The reaction O-H* + Zr(NMe2)4 → O-Zr(NMe2)3* + HNMe2 (first ligand exchange) on amorphous SiO2 with 4.1 × 10¹⁴ OH groups/cm² (1.45 nm² cell) was studied in HSE06-D3(BJ)//r2SCAN+rVV10 (remark: one patch of a glass that a learned potential made), where its theoretical gap of the thin slab with its surface states (before the step) equals 7.32 eV, its highest occupied level of the slab (before the step, relative to vacuum) equals -9.10 eV and its lowest unoccupied level of the slab (before the step, relative to vacuum) equals -1.78 eV.